First-principles data

[r²SCAN] amorphous InZnO_x (In/Zn = 1/1), Zn atom (bonded to 4 O; 3.99 Å from the defect) at interstitial H (charge -1; as a hydroxyl; nearest metals Zn at 2.4 Å, Zn at 2.6 Å, Zn at 2.7 Å, Zn at 2.7 Å and Zn at 2.9 Å) (remark: such values missed their lab check; a learned potential made the glass; it may ionize in a larger cell; metals trap two of the electrons, and in HSE06 such forms are almost never as stable as charge +1; includes a lasting rearrangement of the glass): ⁶⁷Zn quadrupolar coupling constant C_Q = 14.5 MHz, EFG asymmetry parameter η = 0.83
[LAK on r²SCAN geometries] a-InGaZnO4, Zn atom (bonded to 5 O; 3.22 Å from the defect) at interstitial H (charge -1; as H on metal; nearest metals In at 2.1 Å, In at 2.1 Å, Zn at 2.7 Å, Ga at 2.7 Å and In at 2.7 Å) (remark: such values missed their lab check; a learned potential made the glass; usually not the lowest form at this charge): ⁶⁷Zn quadrupolar coupling constant C_Q = 16.9 MHz
[r²SCAN] a-InGaZnO (In:Ga:Zn = 2:1:1), Zn atom (bonded to 4 O and 1 H; to 5 O without the defect; 2.16 Å from the defect) at an O vacancy holding one H (charge +1; as H on metal; the missing O was bonded to 2 In, 1 Ga and 1 Zn; nearest metals In at 2.1 Å, Zn at 2.2 Å, In at 2.2 Å, Ga at 2.5 Å and Zn at 3.0 Å) (remark: such values missed their lab check; a learned potential made the glass): ⁶⁷Zn quadrupolar coupling constant C_Q = 23.8 MHz, EFG asymmetry parameter η = 0.44
[LAK on r²SCAN geometries] amorphous In-Ga-Zn oxide (In:Ga:Zn = 1:1:4), Zn atom (bonded to 4 O; 3.90 Å from the defect) at an O vacancy (charge 0; the missing O was bonded to 4 Zn; nearest metals Zn at 1.7 Å, Zn at 1.8 Å, Zn at 2.0 Å, Zn at 2.1 Å and Zn at 2.8 Å) (remark: such values missed their lab check; a learned potential made the glass; the sign means little, as η is near 1): ⁶⁷Zn quadrupolar coupling constant C_Q = 14.2 MHz
[LAK on r²SCAN geometries] a-InGaZnO (In:Ga:Zn = 1:2:1), Zn atom (bonded to 4 O; to 5 O without the defect; 2.62 Å from the defect) at an O vacancy (charge +2; the missing O was bonded to 1 In and 2 Ga; nearest metals Ga at 2.0 Å, In at 2.4 Å, Ga at 2.6 Å, Zn at 2.6 Å and In at 3.2 Å) (remark: such values missed their lab check; a learned potential made the glass; includes a lasting rearrangement of the glass): ⁶⁷Zn quadrupolar coupling constant C_Q = -16.8 MHz
[r²SCAN] a-InGaZnO (In:Ga:Zn = 1:3:2), Zn atom (with a share of the trapped electrons; neighbours O at 1.92, 1.92 and 1.98 Å; nearest metal Ga at 2.51 Å; 4.36 Å from the defect) at an O vacancy holding one H (charge -1; as H on metal; the missing O was bonded to 2 In, 1 Ga and 1 Zn; nearest metals In at 2.0 Å, In at 2.2 Å, Ga at 2.2 Å, Zn at 2.3 Å and Ga at 3.5 Å) (remark: such values missed their lab check; a learned potential made the glass; metals trap two of the electrons, and in HSE06 such forms are almost never as stable as charge +1): ⁶⁷Zn quadrupolar coupling constant C_Q = -13.3 MHz, EFG asymmetry parameter η = 0.14
[r²SCAN] amorphous InZnO_x (In/Zn = 1/3), Zn atom (bonded to 4 O; to 5 O without the defect; 2.41 Å from the defect) at an O vacancy holding two H (charge +2; as one H on metal and a hydroxyl; the missing O was bonded to 1 In and 3 Zn; nearest metals Zn at 2.0 Å, Zn at 2.3 Å, Zn at 2.4 Å, In at 2.4 Å and Zn at 3.2 Å) (remark: such values missed their lab check; a learned potential made the glass): ⁶⁷Zn quadrupolar coupling constant C_Q = -25.2 MHz, EFG asymmetry parameter η = 0.88
[LAK on r²SCAN geometries] amorphous In-Ga-Zn oxide (In:Ga:Zn = 5:1:3), Zn atom (bonded to 4 O; 3.84 Å from the defect) at an O vacancy (charge 0; the missing O was bonded to 4 In; nearest metals In at 1.8 Å, In at 2.2 Å, In at 2.3 Å, In at 2.5 Å and In at 3.7 Å) (remark: such values missed their lab check; a learned potential made the glass): ⁶⁷Zn quadrupolar coupling constant C_Q = 23.8 MHz
[HSE06 on r²SCAN geometries] amorphous In-Zn oxide (In:Zn = 1:5), Zn atom (with a share of the trapped electrons; neighbours O at 1.95, 1.97 and 1.99 Å; nearest metal Zn at 2.63 Å; 2.49 Å from the defect) at interstitial H (charge -1; as a hydroxyl; nearest metals Zn at 2.4 Å, Zn at 2.5 Å, Zn at 2.5 Å, Zn at 2.6 Å and Zn at 2.7 Å) (remark: such values missed their lab check; a learned potential made the glass; metals trap two of the electrons, and in HSE06 such forms are almost never as stable as charge +1; includes a lasting rearrangement of the glass; the sign means little, as η is near 1): ⁶⁷Zn quadrupolar coupling constant C_Q = 7.8 MHz, EFG asymmetry parameter η = 0.95
[HSE06 on r²SCAN geometries] amorphous GaZnO_x (Ga/Zn = 1/5), Zn atom (neighbours O at 1.89, 1.95 and 1.99 Å; H at 1.66 Å; nearest metal Zn at 3.10 Å; 1.66 Å from the defect) at an O vacancy holding two H (charge 0; as two H on metals; the missing O was bonded to 4 Zn; nearest metals Zn at 1.7 Å, Zn at 1.8 Å, Zn at 2.8 Å, Zn at 2.9 Å and Zn at 3.7 Å) (remark: such values missed their lab check; a learned potential made the glass): ⁶⁷Zn quadrupolar coupling constant C_Q = 15.6 MHz, EFG asymmetry parameter η = 0.86
[HSE06 on r²SCAN geometries] a-InGaZnO (In:Ga:Zn = 3:1:1), Zn atom (bonded to 4 O at 1.92 to 2.10 Å), pristine, quenched model 1 (remark: such values missed their lab check; a learned potential made the glass): ⁶⁷Zn quadrupolar coupling constant C_Q = 29.8 MHz
[r²SCAN] a-InGaZnO (In:Ga:Zn = 2:3:1), Zn atom (bonded to 4 O at 1.90 to 2.09 Å), pristine, quenched model 1 (remark: such values missed their lab check; a learned potential made the glass): ⁶⁷Zn quadrupolar coupling constant C_Q = 25.6 MHz, EFG asymmetry parameter η = 0.59
[LAK on r²SCAN geometries] amorphous InZnO_x (In/Zn = 2/1), Zn atom (bonded to 4 O; 2.33 Å from the defect) at interstitial H (charge -1; as a hydroxyl; nearest metals In at 2.3 Å, Zn at 2.3 Å, In at 2.4 Å, In at 2.5 Å and In at 2.9 Å) (remark: such values missed their lab check; a learned potential made the glass; it may ionize in a larger cell; metals trap two of the electrons, and in HSE06 such forms are almost never as stable as charge +1; includes a lasting rearrangement of the glass): ⁶⁷Zn quadrupolar coupling constant C_Q = 18.0 MHz
[LAK on r²SCAN geometries] a-InGaZnO (In:Ga:Zn = 3:1:2), Zn atom (bonded to 5 O at 1.95 to 2.23 Å), pristine, quenched model 7 (remark: such values missed their lab check; a learned potential made the glass): ⁶⁷Zn quadrupolar coupling constant C_Q = 26.2 MHz
[LAK on r²SCAN geometries] a-InGaZnO (In:Ga:Zn = 5:1:6), Zn atom (bonded to 4 O; 3.18 Å from the defect) at an O vacancy holding two H (charge +2; as one H on metal and a hydroxyl; the missing O was bonded to 3 In; nearest metals In at 2.0 Å, In at 2.3 Å, In at 2.6 Å, In at 2.9 Å and In at 3.3 Å) (remark: such values missed their lab check; a learned potential made the glass): ⁶⁷Zn quadrupolar coupling constant C_Q = -10.2 MHz
[LAK on r²SCAN geometries] a-InGaZnO (In:Ga:Zn = 1:1:2), Zn atom (bonded to 5 O; 3.52 Å from the defect) at an O vacancy holding one H (charge +1; as H on metal; the missing O was bonded to 2 In and 2 Zn; nearest metals Zn at 1.9 Å, In at 2.1 Å, In at 2.5 Å, Zn at 3.0 Å and Ga at 3.4 Å) (remark: such values missed their lab check; a learned potential made the glass): ⁶⁷Zn quadrupolar coupling constant C_Q = 14.8 MHz
[r²SCAN] a-InGaZnO (In:Ga:Zn = 1:3:6), Zn atom (bonded to 4 O; 4.00 Å from the defect) at interstitial H (charge +1; as a hydroxyl; nearest metals Zn at 2.5 Å, Zn at 2.7 Å, In at 2.7 Å, Zn at 2.7 Å and Ga at 2.8 Å) (remark: such values missed their lab check; a learned potential made the glass; includes a lasting rearrangement of the glass): ⁶⁷Zn quadrupolar coupling constant C_Q = -17.6 MHz, EFG asymmetry parameter η = 0.86
[HSE06 on r²SCAN geometries] amorphous In-Zn oxide (In:Zn = 1:2), Zn atom (bonded to 4 O; 3.90 Å from the defect) at an O vacancy (charge +2; the missing O was bonded to 1 In and 3 Zn; nearest metals Zn at 2.0 Å, Zn at 2.2 Å, In at 2.4 Å, Zn at 2.7 Å and Zn at 3.3 Å) (remark: such values missed their lab check; a learned potential made the glass; includes a lasting rearrangement of the glass): ⁶⁷Zn quadrupolar coupling constant C_Q = -29.0 MHz
[r²SCAN] amorphous GaZnO_x (Ga/Zn = 2/1), Zn atom (bonded to 4 O; 3.08 Å from the defect) at an O vacancy holding one H (charge -1; as H on metal; the missing O was bonded to 2 Ga and 1 Zn; nearest metals Ga at 1.4 Å, Zn at 1.5 Å, Ga at 2.1 Å, Zn at 3.1 Å and Ga at 3.3 Å) (remark: such values missed their lab check; a learned potential made the glass; metals trap two of the electrons, and in HSE06 such forms are almost never as stable as charge +1): ⁶⁷Zn quadrupolar coupling constant C_Q = -30.1 MHz, EFG asymmetry parameter η = 0.61